## Ba2SrCaSe4 (Cmmm)
SCAN results
remark: doubtful: it includes the strain energy of another functional's geometry
mixing energy relative to Ba3CaSe4 and Sr3CaSe4 in the Cmmm structure: 37.73 meV atom⁻¹

## ordered Ba0.25Sr0.5Ca0.25Se (Cmmm, orthorhombic)
SCAN results
remark: doubtful: it includes the strain energy of another functional's geometry
mixing energy relative to Ba3CaSe4 and Sr3CaSe4 in the Cmmm structure: -2.28 meV atom⁻¹